{"formula": "Cs₃KHg₂F₉ (cesium potassium mercury fluoride)", "sg": "P3̄m1", "xc": "r2SCAN+rVV10", "spin polarisation of the current, negative for the minority spin [%]": -100, "root-mean-square Fermi velocity [10⁵ m/s]": 1.12, "lowest plasma frequency of any direction [eV]": 0.34, "resistivity times mean free path [10⁻¹⁶ Ω m²]": 198.1, "resistivity times mean free path, along the best axis [10⁻¹⁶ Ω m²]": 162.5, "resistivity times mean free path, along the worst axis [10⁻¹⁶ Ω m²]": 352.1}
{"formula": "Hf4N3", "sg": "R-3m", "case": "spin-orbit: if heavy", "xc": "the bands' velocities (r2SCAN, with PBEsol's spin-orbit correction)", "plasma energy in r2SCAN, with any correction for spin-orbit coupling [eV]": 4.18}
{"formula": "Mg₂OS(001) surface", "sg": "Pmmn", "xc": "r²SCAN", "ionization energy [eV]": 5.45}
{"formula": "Sc₂InS (scandium indium sulfide)", "sg": "P6₃/mmc", "xc": "anisotropic Eliashberg theory in r2SCAN", "superconducting temperature by anisotropic Eliashberg theory in r2SCAN, with any correction for spin-orbit coupling [K]": 0.2}
{"formula": "Mg₂ZnO₃ (magnesium zinc oxide)", "sg": "Immm", "case": "temperature: 300, bands: hse06, carriers: electrons, doping: 19", "xc": "AMSET (r2SCAN's bands fitted to HSE06's, without spin-orbit coupling)", "Seebeck coefficient with 10¹⁹ electrons per cm³ at 300 K by AMSET [μV/K]": -126, "peak power factor with electrons at 300 K by AMSET [μW/(cm K²)]": 3.5, "peak power factor with electrons at 300 K by AMSET along the best axis [μW/(cm K²)]": 3.6, "ratio of the best axis's peak power factor with electrons at 300 K by AMSET to the worst axis's at that doping": 1.0, "peak figure of merit with electrons at 300 K for an assumed lattice": 0.10}
{"formula": "CuIn3Sb2Te2", "sg": "P-4m2", "xc": "r2SCAN+rVV10", "lattice thermal conductivity along a at 300 K by the Boltzmann equation in r2SCAN [W/(m K)]": 7.62, "lattice thermal conductivity along b at 300 K by the Boltzmann equation in r2SCAN [W/(m K)]": 7.62, "lattice thermal conductivity along c at 300 K by the Boltzmann equation in r2SCAN [W/(m K)]": 5.88, "free path beyond which half of the heat is carried at 300 K by the Boltzmann equation in r2SCAN [nm]": 120.9, "mean lattice thermal conductivity with one isotope of each element at 300 K by the Boltzmann equation in r2SCAN [W/(m K)]": 7.10, "share of the heat-carrying phonons' scattering that is by four-phonon collisions in r2SCAN with dispersion forces at 300 K [%]": 20}
{"formula": "DyMoB₄ (dysprosium molybdenum boride)", "sg": "Pbam", "xc": "Boltzmann equation in r2SCAN", "share of the lattice thermal conductivity that is tunnelling between modes at 300 K by the Boltzmann equation in r2SCAN [%]": 0.86, "ratio of the best direction's lattice thermal conductivity to the worst's at 300 K by the Boltzmann equation in r2SCAN": 1.29, "lattice thermal conductivity in its worst direction at 300 K by the Boltzmann equation in r2SCAN [W/(m K)]": 28.18, "mean width of the phonons, as a share of their frequency, at 300 K by the Boltzmann equation in r2SCAN [%]": 0.38, "mean lattice thermal conductivity in r2SCAN at 300 K [W/(m K)]": 31.6}
{"formula": "Y2MgS3", "sg": "P-3m1", "xc": "r²SCAN", "resistivity at 300 K of a square wire 8 nm wide in r2SCAN, with any correction for spin-orbit coupling [μΩ cm]": 54.6, "Drude lifetime of the electrons at 300 K in r2SCAN, with any correction for spin-orbit coupling [fs]": 7.2, "phonon-limited resistivity at 77 K by Ziman's formula [μΩ cm]": 9.03, "plasma energy in r2SCAN, with any correction for spin-orbit coupling [eV]": 3.52, "rise of the phonon-limited resistivity with temperature at 300 K in r2SCAN, with any correction for spin-orbit coupling [% per K]": 0.361, "ratio of the highest to the lowest resistivity by direction in r2SCAN, with any correction for spin-orbit coupling": 13.32}
{"formula": "Th₃PN₃", "sg": "R3m", "case": "temperature: 600, bands: hse06, carriers: holes, doping: 19", "xc": "strained cells' levels (r2SCAN, without spin-orbit coupling)", "holes' deformation potential [eV]": 3.7}
{"formula": "Pd-Ag-Au compound Pd₃Ag₆Au₂", "sg": "P1̄", "case": "(2̄11) facet", "xc": "r²SCAN", "surface energy [J/m2]": 1.06}
{"formula": "LiCaP", "sg": "Pnma", "xc": "HSE06", "volume [Å³/atom]": 19.0}
{"formula": "Bi₂PdO₄ (bismuth palladium oxide)", "sg": "P4/ncc", "xc": "r²SCAN", "lattice thermal conductivity along a at 300 K by the Boltzmann equation in r2SCAN [W/(m K)]": 4.85, "lattice thermal conductivity along b at 300 K by the Boltzmann equation in r2SCAN [W/(m K)]": 4.85, "lattice thermal conductivity along c at 300 K by the Boltzmann equation in r2SCAN [W/(m K)]": 5.66, "free path beyond which half of the heat is carried at 300 K by the Boltzmann equation in r2SCAN [nm]": 58.8, "mean lattice thermal conductivity with one isotope of each element at 300 K by the Boltzmann equation in r2SCAN [W/(m K)]": 5.14, "share of the heat-carrying phonons' scattering that is by four-phonon collisions at 300 K by the Boltzmann equation in r2SCAN [%]": 6.0}